| compound | case | method | remark | log10 of the net rate per site in s⁻¹, ignoring competing reactions (150 °C) | log10 of the net rate per site in s⁻¹, ignoring competing reactions (250 °C) | log10 of the net rate per site in s⁻¹, ignoring competing reactions (350 °C) |
|---|---|---|---|---|---|---|
| non-crystalline SiO₂ with 4.1 surface OH groups per square nanometer | reaction O-H* + Hf(NO3)4 → O-Hf(NO3)3* + HNO3 at a full inhibitor layer of acetic acid (bound by AcOH + OH* → C2H3O2* + H2O; 3.4 per nm²), lateral cell area 1.45 nm², under 10 Pa of gas | transition-state theory on optB88-vdW//r²SCAN+rVV10 | not checked against measurements; one patch of a glass that a learned potential made; the slab has a lower form; with estimated vibrations | -6.8 | -4.5 | -4.4 |
| β-Si3N4(0001) with 6.0 OH and 6.0 NH per nm² | reaction O-[C4H12NSi]* + Hf(NMe2)4 → O-Hf(NMe2)3* + [C4H12NSi]NMe2 (Hf(NMe2)4 = tetrakis(dimethylamido)hafnium) at a full inhibitor layer of bis(dimethylamino)dimethylsilane (bound by SiMe2(NMe2)2 + H* → SiC4H12N* + C2H7N; 2.0 per nm²), less one molecule per cell,, 1.50 nm² cell, gas at 10 Pa | transition-state theory on HSE06-D3(BJ)//r²SCAN+rVV10 | not checked against measurements; a structure isn't fully relaxed; an upper limit; from a constrained structure, not a true saddle; the final products' energy is unknown; the slab has a lower form; the true top may be higher; with estimated vibrations | -14.0 | -12.1 | -10.8 |
| pristine Ru(0001) | reaction [C2F3O2]* + Ru(tmm)(CO)3 → [C2F3O2]Ru(tmm)(CO)2* + CO (Ru(tmm)(CO)3 = tricarbonyl(trimethylenemethane)ruthenium) at a full inhibitor layer of CF3COOH (bound by CF3COOH → C2O2F3* + ½ H2; 6.3 per nm²), less one molecule per cell,, lateral cell area 1.57 nm², under 10 Pa of gas | transition-state theory on r²SCAN+rVV10 | not checked against measurements; a higher saddle may lie on the way; an unconfirmed saddle; the separated products may be too high; with estimated vibrations | -29.4 | -24.0 | -20.4 |